Compound, Symmetry, Method, D_calc [g/cm^3], measured
tetragonal barium metaplumbate, I4/mcm, r2SCAN meta-GGA, 8.27, "BaPbO3 (perovskite, Pm-3m): density 8.3 g/cm³"